Compound	Space group	Functional	Remark	Result
perovskite samarium scandate	-	DFT-r2SCAN	-	C44 88.4 GPa; C55 86.4 GPa; C66 108 GPa
CoGa4Rh2	R-3m	DFT-r2SCAN	-	C11 245 GPa; C12 125 GPa; C13 107 GPa; C33 244 GPa; C44 39.2 GPa; C14 -7.2 GPa
Cl4H3K	R-3c	DFT-r2SCAN	-	C11 22.4 GPa; C12 8.7 GPa; C13 7.3 GPa; C33 18.0 GPa; C44 4.8 GPa; C14 -0.6 GPa
BaCuS2TeY	Cmcm	r²SCAN+rVV10	elastically unstable	C11 119 GPa; C12 33.2 GPa; C13 13.5 GPa; C22 63.0 GPa; C23 21.4 GPa; C33 85.8 GPa
GePd2Sr2	Fdd2	DFT-r2SCAN	-	C44 21.2 GPa; C55 25.8 GPa; C66 33.2 GPa
C14H18CoN12O8	P-1	r²SCAN+rVV10	-	C45 -6.4 GPa; C46 -1.2 GPa; C56 2.7 GPa
La8Sb3Sn3	C2	r²SCAN+rVV10	-	C46 0.2 GPa
Bi2CaS4	Cmcm	r²SCAN+rVV10	-	C11 122 GPa; C12 44.7 GPa; C13 35.1 GPa; C22 99.5 GPa; C23 51.6 GPa; C33 101 GPa
MnNiPdS4	Imma	DFT-r2SCAN	-	C44 36.8 GPa; C55 30.0 GPa; C66 28.5 GPa
Al4Zn2Zr3	C2/m	DFT-r2SCAN	-	C46 7.7 GPa
CoTaO4	P2/c	r²SCAN+U	-	C11 325 GPa; C12 195 GPa; C13 180 GPa; C22 374 GPa; C23 145 GPa; C33 441 GPa
ErPdSn	P-62m	DFT-r2SCAN	-	C11 173 GPa; C12 68.3 GPa; C13 87.0 GPa; C33 134 GPa; C44 60.7 GPa
MnPtZn2	Pmmn	DFT-r2SCAN	-	C44 68.2 GPa; C55 33.6 GPa; C66 57.1 GPa
InMn2O5	Cmcm	r²SCAN+U	-	C11 241 GPa; C12 115 GPa; C13 96.1 GPa; C22 221 GPa; C23 107 GPa; C33 277 GPa
AuTiZr2	Ama2	DFT-r2SCAN	-	C44 79.0 GPa; C55 50.5 GPa; C66 51.7 GPa
LaMg2Ni2	C2/m	DFT-r2SCAN	-	C46 -6.7 GPa